Relaxed structures from a DFT study of a Ga vacancy near the interface of Al2O3 on Ga-terminated GaAs(001)

They can include metastable forms and reference structures, such as a clean host or a free molecule. Learned potentials proposed many of the starting structures, and made any amorphous part.

A periodic cell (Al56As48Ga55H2O95, charge +1), relaxed in r2SCAN:
256
Lattice="11.3358 0 0 0 11.3358 0 -0.0466 0.1965 31.2178" pbc="T T T"
Ga 8.716 8.71 0.175
Ga 2.606 8.829 0.24
Ga 8.203 2.752 0.267
O 1.748 4.066 0.275
Ga 5.845 5.519 0.336
Ga 0.183 11.266 0.334
Ga 5.305 0.482 0.496
Ga 2.906 2.904 0.996
As 9.865 4.297 1.405
As 1.303 7.154 1.49
As 7.132 7.269 1.515
As 4.148 10.06 1.715
As 9.958 10.059 1.763
As 7.002 1.48 1.891
As 1.395 1.33 1.952
As 4.411 4.452 1.963
Ga 11.283 2.981 3.005
Ga 2.74 5.848 3.049
Ga 8.54 5.755 2.952
Ga 5.657 8.605 3.003
Ga 0.025 8.537 3.083
Ga 8.509 0.067 3.184
Ga 2.852 11.348 3.328
Ga 5.75 2.995 3.351
As 9.907 1.572 4.515
As 1.387 4.362 4.487
As 9.957 7.118 4.52
As 4.208 7.235 4.478
As 7.067 9.965 4.509
As 7.185 4.471 4.6
As 1.408 9.912 4.633
As 4.258 1.526 4.652
Ga -0.007 0.108 5.908
Ga 5.602 5.811 5.923
Ga 8.529 8.584 5.89
Ga 5.738 0.097 5.956
Ga 2.793 2.979 5.981
Ga 8.548 2.984 5.964
Ga 0.085 5.772 6.02
Ga 2.842 8.532 6.044
As 7.127 1.533 7.339
As 9.948 9.987 7.318
As 1.396 1.496 7.367
As 4.236 4.399 7.393
As 9.926 4.38 7.399
As 7.054 7.237 7.354
As 4.305 10.019 7.386
As 1.582 7.1 7.571
Ga 8.547 0.1 8.694
Ga 5.657 2.918 8.716
Ga 2.835 0.097 8.807
Ga 11.313 2.922 8.786
Ga 8.434 5.748 8.8
Ga -0.001 8.545 8.763
As 5.569 8.509 8.907
Ga 3.172 5.799 9.186
As 7.09 10.06 10.1
As 9.858 1.506 10.199
As 4.204 1.551 10.18
As 1.405 4.34 10.157
As 6.958 4.363 10.19
As 9.842 7.193 10.175
As 1.359 10.015 10.202
Ga 5.182 5.802 11.239
Ga 5.612 0.099 11.536
Ga 11.272 5.731 11.511
Ga 2.687 2.887 11.605
Ga 8.364 2.885 11.614
Ga 8.365 8.554 11.596
Ga 11.236 0.092 11.668
Ga 2.521 8.792 11.934
As 6.762 7.186 12.839
As 4.094 4.342 12.921
As 9.852 4.322 12.904
As 9.809 9.951 13.025
As 4.261 10.055 13.039
As 6.969 1.445 13.069
As 1.322 1.51 13.067
As 1.261 7.078 13.074
Ga 8.346 5.768 14.125
Ga 5.463 2.951 14.363
Ga 11.221 2.987 14.439
Ga 2.836 0.168 14.455
Ga 2.761 5.671 14.46
Ga 11.225 8.587 14.518
Ga 8.394 11.304 14.49
Ga 5.524 8.554 14.557
As 6.951 4.442 15.548
As 9.83 1.482 15.789
As 9.738 7.011 15.763
As 1.54 9.952 15.77
As 1.311 4.307 15.948
As 3.963 7.187 15.888
As 4.093 1.657 15.967
As 7.04 9.934 16.058
Ga 8.19 2.901 16.872
Ga 0.19 0.191 16.966
Ga 5.581 5.81 17.033
Ga 5.782 0.396 17.208
Ga 0.107 5.975 17.301
Ga 8.167 8.006 17.333
Ga 2.341 2.721 17.605
Ga 2.605 8.577 17.701
O 6.964 1.781 17.859
O 6.628 7.144 17.937
O 0.844 7.678 17.87
H 5.002 4.73 18.01
O 1.26 1.232 18.174
O 8.677 3.7 18.432
O 11.136 10.406 18.412
O 4.285 8.393 18.627
O 4.757 11.237 18.672
O 9.388 7.999 18.84
Al 11.059 8.701 18.8
O 11.22 5.086 18.904
O 2.803 3.888 18.985
O 2.29 9.972 19.205
Al 7.518 2.426 19.485
Al 5.791 7.611 19.534
Al 1.089 11.287 19.555
Al 10.003 3.871 19.662
Al 4.001 9.747 19.782
Al 5.182 0.791 20.097
O 6.367 3.776 20.064
Al 4.364 4.047 20.076
Al 1.357 4.759 20.113
O 4.89 6.051 20.198
O 6.896 0.756 20.298
O 9.114 2.299 20.282
O 0.322 3.171 20.329
O 1.859 6.607 20.263
O 7.317 6.902 20.388
O 6.051 9.307 20.416
Al 8.856 7.683 20.577
O 11.283 8.594 20.573
O 4.329 2.235 20.685
O 9.03 4.906 20.849
Al 7.22 5.19 20.798
O 10.878 11.277 20.761
O 1.838 0.887 20.988
Al 3.442 6.69 21.032
O 8.714 9.363 21.104
O 3.821 8.44 21.151
Al 7.312 10.503 21.191
O 4.257 11.016 21.17
Al 9.724 1.13 21.342
O 3.056 4.658 21.262
Al 0.554 7.078 21.401
O 0.294 5.293 21.639
Al 10.38 9.802 21.59
Al 0.886 2.219 21.656
Al 3.367 1.188 21.823
O 9.868 7.131 22.045
O 8.553 0.243 22.212
Al 5.007 9.27 22.243
Al 9.979 5.258 22.388
O 6.75 5.202 22.516
O 10.756 1.85 22.606
O 2.159 2.737 22.808
O 6.456 10.328 22.831
O 3.532 6.549 22.904
Al 2.969 4.483 23.024
O 1.039 7.682 23.01
O 6.03 7.869 23.021
O 6.669 2.104 23.255
O 9.013 3.852 23.307
Al 5.381 6.184 23.316
O 10.743 9.691 23.32
O 3.98 0.843 23.455
Al 7.223 3.791 23.502
O 4.621 4.37 23.604
O 3.715 9.399 23.597
Al 7.655 0.346 23.751
Al 10.638 7.614 23.831
Al 2.635 7.915 23.792
Al 9.84 2.458 23.999
O 10.633 5.817 24.022
Al 7.133 8.855 24.077
O 1.485 0.686 24.278
Al 5.331 1.611 24.27
Al 0.373 10.666 24.471
Al 3.075 10.888 24.46
Al 1.539 2.566 24.614
O 2.031 4.436 24.56
O 8.241 10.186 24.558
O 8.773 7.806 24.681
O 8.76 1.392 24.836
O 11.159 3.083 24.955
O 1.754 9.684 25.017
O 5.292 6.28 25.071
O 6.421 0.497 25.212
O 6.807 4.202 25.154
Al 4.995 4.45 25.393
Al 10.874 4.803 25.401
O 4.672 2.644 25.508
O 2.324 7.179 25.47
Al 9.472 9.383 25.508
O 11.015 8.164 25.576
O 6.11 8.95 25.614
O 10.603 10.776 25.827
O 3.986 11.386 25.94
Al 2.252 5.457 26.019
Al 1.333 8.458 26.238
O 9.395 5.127 26.334
Al 5.853 7.328 26.335
Al 7.797 1.155 26.421
O 2.033 2.301 26.377
Al 5.652 10.518 26.369
Al 8.97 7.091 26.506
Al 3.708 1.724 26.605
Al 7.604 4.567 26.702
O 3.763 4.862 26.656
O 0.632 5.233 26.742
O 7.342 6.498 26.809
O 7.94 2.785 27.046
O 8.876 8.905 27.105
O 4.623 7.224 27.591
Al 10.552 11.086 27.557
O 6.69 11.492 27.617
O 9.086 0.682 27.812
Al 0.881 2.295 27.783
O 6.075 4.525 27.821
O 2.103 9.01 27.759
O 4.846 9.834 27.853
O 0.715 0.55 28.028
O 10.696 3.16 27.996
O 9.956 6.911 28.003
Al 10.425 5.171 28.107
O 4.37 1.679 28.216
Al 4.537 5.53 28.273
Al 9.034 2.66 28.435
Al 3.762 8.535 28.395
O 11.026 9.695 28.511
O 8.666 4.512 28.773
Al 9.675 8.543 28.766
Al 4.865 11.316 28.77
Al 1.445 10.352 28.919
O 1.879 2.828 29.134
O 3.09 5.347 29.168
Al 7.721 11.457 29.22
Al 6.991 4.872 29.3
O 3.049 11.289 29.299
Al 3.165 1.717 29.539
O 0.137 5.348 29.59
O 5.737 6.06 29.746
O 8.455 9.845 29.73
Al 1.744 4.561 29.815
O 8.318 1.851 29.891
O 3.539 8.474 30.077
O 6.039 11.457 30.092
H 10.82 0.99 30.438
O 9.822 7.728 30.481
O 1.201 10.144 30.711
O 6.944 4.236 30.94
O 3.972 1.973 31.064
Ga 10.896 6.265 31.142

A periodic cell (Al56As48Ga55H2O95, charge +1), relaxed in r2SCAN:
256
Lattice="11.3358 0 0 0 11.3358 0 -0.0466 0.1965 31.2178" pbc="T T T"
Ga 8.631 8.684 0.169
Ga 2.54 8.805 0.246
Ga 8.125 2.724 0.274
O 1.7 4.071 0.274
Ga 5.758 5.479 0.333
Ga 0.098 11.234 0.329
Ga 5.223 0.45 0.509
Ga 2.823 2.878 1.003
As 9.771 4.278 1.411
As 1.208 7.142 1.495
As 7.022 7.248 1.501
As 4.041 10.043 1.742
As 9.857 10.041 1.76
As 1.291 1.315 1.943
As 6.925 1.439 1.894
As 4.336 4.41 1.976
Ga 8.405 5.722 2.943
Ga 11.167 2.94 3.013
Ga 2.638 5.806 3.021
Ga 5.568 8.593 3.007
Ga 11.242 8.516 3.087
Ga 8.409 0.025 3.213
Ga 2.705 11.318 3.345
Ga 5.66 2.931 3.36
As 4.101 7.204 4.44
As 9.797 1.533 4.548
As 1.278 4.326 4.461
As 9.776 7.121 4.494
As 7.097 4.396 4.614
As 6.962 9.935 4.55
As 4.162 1.455 4.652
As 1.223 9.914 4.667
Ga 2.675 2.902 5.932
Ga 11.208 5.725 5.903
Ga 5.49 5.761 5.86
Ga 5.623 0.049 6.022
Ga 11.112 0.061 6.038
Ga 8.429 2.896 6.032
Ga 2.716 8.509 5.964
Ga 8.399 8.563 5.98
As 4.123 4.34 7.298
As 1.306 1.455 7.375
As 9.84 4.336 7.397
As 1.264 7.148 7.36
As 6.902 7.131 7.359
As 4.161 9.918 7.387
As 7.011 1.462 7.456
As 9.626 10.039 7.539
Ga 5.544 2.94 8.722
Ga 2.715 5.732 8.706
Ga 2.774 0.074 8.811
Ga 11.236 2.883 8.791
Ga 8.372 5.72 8.798
Ga 11.236 8.65 8.762
As 5.682 8.663 8.907
Ga 8.077 11.355 9.22
As 1.379 4.296 10.143
As 4.147 7.15 10.13
As 9.85 7.166 10.143
As 4.261 1.462 10.169
As 9.837 1.468 10.227
As 7.011 4.281 10.21
As 1.364 9.994 10.227
Ga 6.056 11.393 11.253
Ga 0.021 5.765 11.548
Ga -0.009 0.133 11.63
Ga 2.805 2.889 11.559
Ga 5.634 5.774 11.557
Ga 8.475 2.89 11.664
Ga 2.855 8.645 11.663
Ga 8.683 8.423 11.828
As 4.47 10.103 12.848
As 9.957 4.347 12.929
As 4.174 4.36 12.92
As 1.428 1.537 13.042
As 1.395 7.154 13.013
As 6.971 7.255 13.022
As 7.047 1.456 13.06
As 9.946 10.031 13.084
Ga 8.543 5.778 14.242
Ga 3.02 0.167 14.331
Ga -0.004 2.996 14.442
Ga 5.532 2.952 14.355
Ga 2.82 5.718 14.432
Ga 0.059 8.596 14.511
Ga 8.452 11.35 14.511
Ga 5.559 8.675 14.557
As 7.029 4.453 15.54
As 1.693 10.001 15.729
As 9.924 1.506 15.794
As 9.877 7.074 15.812
As 4.171 1.656 15.943
As 1.408 4.336 15.948
As 4.044 7.227 15.853
As 7.113 9.969 16.076
Ga 0.3 0.205 16.94
Ga 8.264 2.913 16.875
Ga 5.654 5.848 17.004
Ga 5.845 0.418 17.216
Ga 0.202 5.992 17.319
Ga 8.238 8.039 17.341
Ga 2.423 2.732 17.593
Ga 2.676 8.608 17.682
O 7.03 1.798 17.857
O 6.697 7.171 17.931
O 0.936 7.702 17.881
H 5.049 4.785 17.977
O 1.338 1.248 18.169
O 8.726 3.724 18.436
O 11.218 10.416 18.382
O 4.339 8.403 18.621
O 4.806 11.261 18.673
O 9.454 8.018 18.85
Al 11.134 8.716 18.803
O 11.277 5.099 18.914
O 2.868 3.891 18.983
O 2.351 9.992 19.199
Al 7.559 2.443 19.484
Al 5.837 7.621 19.527
Al 1.144 11.301 19.544
Al 10.046 3.887 19.668
Al 4.058 9.758 19.779
Al 5.221 0.805 20.107
O 6.398 3.786 20.06
Al 4.399 4.051 20.092
Al 1.399 4.762 20.129
O 4.925 6.059 20.203
O 6.935 0.769 20.298
O 9.15 2.315 20.285
O 0.361 3.177 20.332
O 1.889 6.61 20.278
O 7.355 6.914 20.388
O 6.088 9.318 20.404
Al 8.894 7.696 20.574
O 0.001 8.612 20.579
O 4.363 2.241 20.703
O 10.902 11.288 20.744
Al 7.245 5.202 20.802
O 9.058 4.916 20.853
O 1.867 0.887 20.994
Al 3.476 6.705 21.032
O 3.855 8.453 21.146
O 8.75 9.376 21.101
Al 7.34 10.507 21.192
O 4.297 11.024 21.175
Al 9.743 1.132 21.339
O 3.08 4.657 21.265
Al 0.58 7.081 21.41
Al 10.418 9.812 21.584
Al 0.905 2.214 21.661
O 0.32 5.295 21.652
Al 3.396 1.187 21.826
O 9.901 7.141 22.04
O 8.57 0.254 22.219
Al 5.02 9.282 22.255
Al 9.999 5.261 22.392
O 6.757 5.207 22.517
O 10.771 1.852 22.607
O 2.169 2.741 22.815
O 6.473 10.331 22.83
O 3.545 6.559 22.903
Al 2.972 4.483 23.027
O 1.052 7.685 23.022
O 6.037 7.874 23.03
O 6.669 2.107 23.262
O 9.019 3.853 23.307
Al 5.388 6.187 23.323
O 10.757 9.7 23.318
O 3.986 0.843 23.464
Al 7.227 3.794 23.506
O 4.624 4.374 23.611
O 3.718 9.405 23.603
Al 7.659 0.347 23.753
Al 10.649 7.622 23.829
Al 2.647 7.915 23.8
Al 9.84 2.453 23.996
O 10.63 5.825 24.029
Al 7.137 8.855 24.091
O 1.486 0.692 24.283
Al 5.334 1.615 24.282
Al 0.374 10.672 24.481
Al 3.072 10.894 24.466
Al 1.535 2.573 24.616
O 2.026 4.441 24.558
O 8.244 10.187 24.564
O 8.764 7.805 24.685
O 8.757 1.395 24.842
O 11.152 3.085 24.958
O 1.756 9.692 25.028
O 5.282 6.286 25.078
O 6.418 0.492 25.217
O 6.803 4.211 25.154
Al 4.989 4.453 25.402
Al 10.854 4.802 25.405
O 4.668 2.646 25.52
O 2.318 7.181 25.475
Al 9.47 9.381 25.513
O 11.011 8.173 25.574
O 6.102 8.954 25.624
O 10.597 10.777 25.834
O 3.978 11.393 25.949
Al 2.232 5.457 26.02
Al 1.326 8.461 26.238
O 9.374 5.124 26.338
Al 5.834 7.332 26.347
Al 7.781 1.15 26.423
O 2.017 2.305 26.383
Al 5.635 10.518 26.381
Al 8.945 7.091 26.506
Al 3.694 1.731 26.612
Al 7.584 4.566 26.712
O 3.742 4.86 26.653
O 0.613 5.229 26.743
O 7.321 6.5 26.821
O 7.909 2.781 27.049
O 8.857 8.905 27.103
O 4.595 7.224 27.596
Al 10.523 11.086 27.563
O 6.658 11.492 27.628
O 9.057 0.68 27.814
Al 0.848 2.296 27.779
O 6.039 4.522 27.808
O 2.07 9.007 27.769
O 4.814 9.827 27.86
O 0.686 0.551 28.033
O 10.659 3.157 27.998
O 9.931 6.91 28.002
Al 10.386 5.166 28.107
O 4.331 1.675 28.233
Al 4.493 5.526 28.269
Al 8.998 2.649 28.441
Al 3.729 8.528 28.406
O 10.986 9.696 28.525
O 8.62 4.507 28.773
Al 9.637 8.54 28.77
Al 4.814 11.307 28.779
Al 1.404 10.346 28.926
O 1.837 2.828 29.138
O 3.031 5.357 29.147
Al 7.669 11.448 29.229
Al 6.939 4.853 29.3
O 3.005 11.278 29.305
Al 3.113 1.707 29.544
O 0.082 5.338 29.598
O 5.672 6.031 29.745
O 8.399 9.832 29.726
Al 1.696 4.563 29.813
O 8.264 1.839 29.892
O 3.491 8.463 30.089
O 5.981 11.439 30.107
H 10.741 0.948 30.422
O 9.751 7.71 30.481
O 1.148 10.132 30.717
O 6.87 4.205 30.934
O 3.901 1.952 31.08
Ga 10.821 6.244 31.147

A periodic cell (Al56As48Ga55H2O95, charge +2, net moment 1 μB), relaxed in r2SCAN:
256
Lattice="11.3358 0 0 0 11.3358 0 -0.0466 0.1965 31.2178" pbc="T T T"
Ga 8.67 8.7 0.175
Ga 2.578 8.826 0.242
Ga 8.164 2.736 0.269
O 1.721 4.072 0.289
Ga 5.8 5.495 0.34
Ga 0.139 11.249 0.336
Ga 5.271 0.475 0.499
Ga 2.869 2.897 1.003
As 9.822 4.288 1.407
As 1.269 7.15 1.499
As 7.07 7.264 1.508
As 4.118 10.048 1.721
As 9.91 10.052 1.773
As 6.969 1.464 1.906
As 1.353 1.318 1.953
As 4.38 4.427 1.992
Ga 8.468 5.748 2.933
Ga 11.233 2.966 3.003
Ga 5.625 8.601 3.028
Ga 2.704 5.839 3.054
Ga 11.314 8.527 3.083
Ga 8.458 0.042 3.215
Ga 2.819 11.332 3.323
Ga 5.711 2.958 3.382
As 9.865 1.559 4.521
As 1.343 4.342 4.464
As 9.859 7.118 4.475
As 4.179 7.22 4.483
As 7.152 4.451 4.61
As 1.364 9.918 4.625
As 7.019 9.949 4.555
As 4.224 1.468 4.676
Ga 11.276 0.093 5.928
Ga 11.286 5.746 5.92
Ga 2.758 2.949 5.958
Ga 8.487 2.944 5.991
Ga 5.596 5.837 5.96
Ga 8.45 8.534 5.962
Ga 2.84 8.557 6.044
Ga 5.663 11.347 6.071
As 1.365 1.49 7.35
As 4.195 4.373 7.337
As 9.87 10.009 7.33
As 7.08 1.51 7.381
As 9.899 4.346 7.375
As 1.372 7.129 7.363
As 6.987 7.233 7.43
As 4.277 9.901 7.502
Ga 5.617 2.941 8.74
Ga 11.306 8.604 8.743
Ga 2.806 0.055 8.797
Ga 11.288 2.902 8.799
Ga 2.836 5.798 8.831
Ga 8.433 5.77 8.785
Ga 8.453 11.377 8.819
As 6.936 9.87 9.929
As 4.309 7.345 9.973
As 1.39 4.32 10.142
As 4.234 1.499 10.158
As 9.882 1.479 10.202
As 7.031 4.335 10.193
As 9.876 7.189 10.151
As 1.377 9.996 10.216
Ga 11.317 5.76 11.523
Ga 5.59 5.872 11.495
Ga 8.422 8.666 11.486
Ga 5.717 11.36 11.47
Ga 11.311 0.093 11.649
Ga 2.78 2.901 11.557
Ga 8.426 2.865 11.615
Ga 2.854 8.542 11.579
As 9.924 4.311 12.899
As 4.188 4.368 12.881
As 7.037 7.258 12.94
As 4.296 10.041 12.95
As 7.018 1.429 13.041
As 1.416 1.515 13.047
As 1.356 7.129 12.991
As 9.888 9.97 13.011
Ga 8.512 5.773 14.203
Ga 5.514 2.94 14.339
Ga 2.956 0.144 14.416
Ga -0.019 2.99 14.425
Ga 2.759 5.678 14.383
Ga 11.311 8.555 14.462
Ga 5.66 8.681 14.469
Ga 8.466 11.318 14.469
As 7.033 4.42 15.517
As 4.205 7.129 15.665
As 1.648 9.903 15.745
As 9.927 1.477 15.769
As 9.829 7.048 15.812
As 1.378 4.333 15.949
As 4.143 1.664 15.953
As 7.109 9.974 16.063
Ga 8.267 2.886 16.874
Ga 0.279 0.168 16.966
Ga 5.671 5.79 17.029
Ga 5.83 0.419 17.208
Ga 0.155 5.988 17.324
Ga 8.184 8.029 17.338
Ga 2.389 2.728 17.61
O 7.024 1.787 17.849
O 6.643 7.155 17.936
O 0.863 7.713 17.921
Ga 2.516 8.73 17.85
H 5.007 4.739 17.961
O 1.311 1.23 18.18
O 8.714 3.715 18.428
O 11.193 10.402 18.415
O 4.238 8.401 18.547
O 4.78 11.277 18.665
Al 11.031 8.707 18.831
O 11.252 5.095 18.916
O 9.375 8.005 18.863
O 2.832 3.896 18.99
O 2.338 10.027 19.276
Al 7.538 2.441 19.48
Al 5.785 7.602 19.527
Al 1.096 11.314 19.591
Al 10.023 3.885 19.673
Al 4.111 9.771 19.764
Al 5.193 0.829 20.101
O 6.373 3.783 20.05
Al 4.361 4.061 20.097
Al 1.367 4.77 20.139
O 4.865 6.038 20.167
O 6.906 0.783 20.29
O 9.126 2.318 20.289
O 0.337 3.178 20.342
O 1.856 6.63 20.288
O 6.069 9.337 20.288
O 7.292 6.902 20.404
Al 8.832 7.682 20.597
O 11.279 8.611 20.595
O 4.328 2.253 20.707
O 9.031 4.921 20.849
Al 7.221 5.186 20.808
O 10.869 11.286 20.759
O 1.836 0.896 21.02
Al 3.445 6.697 21.039
O 3.909 8.432 21.106
O 8.7 9.366 21.109
Al 7.301 10.51 21.165
O 4.29 11.029 21.169
Al 9.718 1.141 21.35
O 3.04 4.666 21.277
Al 0.542 7.086 21.42
Al 10.361 9.816 21.605
Al 0.883 2.23 21.683
O 0.285 5.301 21.65
Al 3.376 1.183 21.831
O 9.853 7.136 22.055
O 8.544 0.245 22.208
Al 4.982 9.276 22.29
Al 9.968 5.262 22.4
O 6.726 5.198 22.517
O 10.747 1.856 22.617
O 2.146 2.75 22.835
O 6.443 10.321 22.802
O 3.52 6.576 22.906
Al 2.942 4.485 23.041
O 1.018 7.686 23.029
O 6.017 7.872 23.028
O 6.647 2.103 23.257
O 8.996 3.853 23.306
Al 5.362 6.185 23.331
O 10.726 9.7 23.331
O 3.965 0.835 23.465
Al 7.205 3.789 23.508
O 4.596 4.386 23.616
O 3.676 9.402 23.594
Al 7.64 0.346 23.746
Al 10.617 7.617 23.844
Al 2.606 7.914 23.82
Al 9.822 2.461 24.008
O 10.613 5.82 24.033
Al 7.13 8.84 24.089
O 1.467 0.691 24.295
Al 5.315 1.608 24.281
Al 0.353 10.671 24.486
Al 3.046 10.896 24.475
Al 1.518 2.574 24.633
O 2.003 4.449 24.576
O 8.224 10.184 24.551
O 8.75 7.806 24.687
O 8.739 1.392 24.837
O 11.137 3.086 24.969
O 1.733 9.684 25.032
O 5.272 6.286 25.083
O 6.404 0.489 25.21
O 6.787 4.207 25.156
Al 4.975 4.453 25.406
Al 10.855 4.806 25.413
O 4.651 2.645 25.513
O 2.3 7.181 25.491
Al 9.45 9.387 25.517
O 10.989 8.167 25.587
O 6.092 8.95 25.617
O 10.579 10.78 25.838
O 3.967 11.389 25.949
Al 2.227 5.459 26.04
O 9.372 5.129 26.343
Al 5.832 7.331 26.35
Al 1.305 8.461 26.256
Al 7.775 1.154 26.423
O 2.013 2.307 26.393
Al 5.632 10.517 26.376
Al 8.946 7.091 26.517
Al 3.689 1.729 26.615
Al 7.581 4.568 26.708
O 3.74 4.86 26.666
O 0.606 5.235 26.759
O 7.319 6.499 26.819
O 7.917 2.785 27.047
O 8.849 8.906 27.11
O 4.598 7.223 27.602
Al 10.527 11.089 27.567
O 6.664 11.492 27.62
O 9.059 0.682 27.819
Al 0.855 2.297 27.795
O 6.048 4.521 27.82
O 2.076 9.011 27.774
O 4.821 9.831 27.858
O 0.691 0.551 28.039
O 10.669 3.16 28.007
O 9.93 6.912 28.015
Al 10.397 5.17 28.115
O 4.343 1.678 28.228
Al 4.507 5.527 28.28
Al 9.007 2.657 28.44
Al 3.737 8.532 28.404
O 10.997 9.696 28.52
O 8.636 4.508 28.782
Al 9.646 8.545 28.772
Al 4.833 11.313 28.776
Al 1.417 10.352 28.926
O 1.849 2.827 29.152
O 3.053 5.351 29.17
Al 7.691 11.454 29.222
Al 6.958 4.86 29.304
O 3.022 11.285 29.312
Al 3.136 1.714 29.548
O 0.104 5.344 29.604
O 8.423 9.841 29.734
Al 1.713 4.561 29.824
O 5.697 6.041 29.753
O 8.286 1.845 29.896
O 3.515 8.465 30.088
O 6.008 11.454 30.098
H 10.779 0.978 30.444
O 9.789 7.726 30.491
O 1.169 10.137 30.72
O 6.906 4.221 30.946
O 3.938 1.969 31.078
Ga 10.858 6.265 31.144
